At the the study of doping limits (r2SCAN+rVV10, against HSE06's band edges) level, ordered Hf$_{0.5}$Ti$_{0.5}$NI [P2/c] shows a n-type doping limit below the conduction-band bottom of -0.37 eV.
According to r²SCAN, MgSb2O5 [P-1] has a formation energy of -1.72 eV per atom.